DFT results

bare copper(111) versus amorphous SiO2, OH coverage 4.1 nm⁻², initial uptake of methoxo(methyl)bis(methylcyclopentadienyl)hafnium after the inhibitor acetic acid (100 Pa; a full layer wherever it stays), precursor at 10 Pa by transition-state theory on rev-vdW-DF2//r2SCAN+rVV10 (no better than guessing on published processes) (remark: this method missed its lab check on sticking probabilities; first steps on ideal surfaces, not a film's selectivity; one patch of a glass that a learned potential made; the limits are for a further step that takes 1 s or no time; the reference surface relaxed to a lower form; the slab has a lower form; this approach missed its lab check on selectivity; uptake on Cu(111) is rough; uptake on SiO2 may be too low) → lower bound on the base-10 logarithm of the uptake rate on Cu(111) relative to SiO2 at 150 °C -15.9, upper limit of log10(R_Cu(111)/R_SiO2) for uptake at 150 °C -14.5